DFT results

| compound | space group | system | method | remark | result |
|---|---|---|---|---|---|
| Zr$_{3}$Mo$_{4}$CrN$_{8}$ | P3m1, No. 156 | -0.8% strain applied along the [0001] axis | PBEsol | doubtful | mean atomic volume 10.3 Å³/atom |
| MgZnSn$_{2}$O$_{6}$ | R3, No. 146 | +1.5% (0001) biaxial strain | PBEsol | - | perpendicular strain ε$_{⊥}$ along the (0001) normal -1.195 % |
| Pt3Pd4NiSi8 | Pm | at 12 GPa | r2SCAN | - | electronic density of states near the Fermi level (within about 0.4 eV) 0.227 states/eV per atom |
| In$_{2}$GaSbAs$_{2}$ | P3m1, No. 156 | - | PBE | - | elastic stiffness c44 22.74 GPa; Poisson's ratio (Hill) 0.271; Vickers hardness predicted by an empirical model 3.757 GPa; longitudinal acoustic velocity (polycrystalline average) 3.869 km s⁻¹; transverse acoustic velocity v$_{T}$ in polycrystalline form 2.167 km s⁻¹; Debye temperature Θ$_{D}$ from the average sound velocity 231.6 K |